DFT results

| Compound | Theory | Remark | log10 of the forward rate coefficient in s⁻¹ per surface site at 200 °C, for unit coverages of the reactants | log10 of the forward rate coefficient in s⁻¹ per surface site at 300 °C, for unit coverages of the reactants | log10 of the forward rate coefficient in s⁻¹ per surface site at 400 °C, for unit coverages of the reactants | log10 of the reverse reaction rate per site in s⁻¹ at unit coverages and 300 °C |
|---|---|---|---|---|---|---|
| CH₂CO + O → CHCO + OH reaction with all species adsorbed on Mo(110) | harmonic transition-state theory on rev-vdW-DF2 | this method missed its lab check on barriers | -0.5 | 1.9 | 3.7 | 6.2 |